Simulation summary

Sc7InGa2S12 [P-1, #2] by r2SCAN+rVV10 -> shear modulus 30 GPa, Young's modulus 74 GPa
ordered In0.5Al0.5S(1 1 0) surface [I4/mcm, #140] by r2SCAN+rVV10 -> surface energy 0.22 J/m2
Sc2Mo3O12 [Pbcn, #60] by r2SCAN+U -> magnetic moment 0.00 μB/atom
CsLa7Ge3Te5 [P21/m] by r2SCAN -> shear modulus 26 GPa, Young's modulus 65 GPa
SbBO3 [P21/c, #14] by r2SCAN -> theoretical least direct gap 3.73 eV
Be2AlCN [P63cm, #185] by HSE06 -> theoretical band gap 3.21 eV
Sc20O19(1 3 0) surface [I4/m, #87] by r2SCAN+rVV10 -> surface energy 1.43 J/m2
Pd3Au3Zn2Al4 [P-3m1], (01-14) surface, slab: large by the study of adsorption in BEEF-vdW (on RPBE's structures) -> spread of the adsorption energy of H over BEEF-vdW's ensemble 0.07 eV, spread of the adsorption energy of CO over BEEF-vdW's ensemble 0.14 eV, spread of the adsorption energy of H less that of CO over BEEF-vdW's ensemble 0.09 eV
Li2Zn2S3 [P42/nmc] by r2SCAN -> volume 17.7 Å³/atom
Hf2N2Te [Immm, #71] by HSE06 -> theoretical least direct gap 1.64 eV, theoretical band gap with spin-orbit coupling 1.54 eV
CsMg2Au4(0 0 1) surface [P4/mmm, #123] by PBEsol -> surface energy 0.24 J/m2
EuPd3O4(2 1 1) surface [Pm-3n, #223] by RPBE -> adsorption energy of CO by RPBE -1.45 eV
Au2TlP2(1 1 0) surface [Cmcm, #63], slab: large by learned potential, on a structure that it relaxed and DFT didn't -> adsorption energy of H by a learned potential, on a structure that it relaxed and DFT didn't -0.12 eV, adsorption energy of CO by a learned potential, on a structure that it relaxed and DFT didn't -0.18 eV, adsorption energy of H less that of CO by a learned potential, on a structure that it relaxed and DFT didn't 0.05 eV
orthorhombic NiGe [Pnma], (011) surface, slab: large by RPBE -> adsorption energy of H by RPBE 0.00 eV, adsorption energy of CH3 by RPBE 0.45 eV, adsorption energy of H less that of CH3 by RPBE -0.44 eV
MgPtAu4Sc2O8 [C2/m] by G0W0 with spin-orbit coupling -> theoretical band gap 1.81 eV
Tl2Si2O7 [C2/m, #12] by r2SCAN with spin-orbit coupling -> spin splitting at the valence edge in r2SCAN 0.000 meV, linear coefficient of the valence edge's spin splitting in r2SCAN 0.00 eV Å, share of Rashba's pattern in the valence edge's spins in r2SCAN 0.00 %, spin splitting at the conduction edge in r2SCAN 0.000 meV, linear coefficient of the conduction edge's spin splitting in r2SCAN 0.00 eV Å